Computed values

Crystal  System  Functional  Remark  Stable charge across the gap of amorphous Si3N4 [e]
near-interface Si dangling bond (three N neighbours) with an extra Br, SiO2 on Si3N4  6.8 Å into the a-Si3N4 from interface 1  DFT-r2SCAN  one site in one model; shallow levels aren't counted; a lower structure may be missing  0.00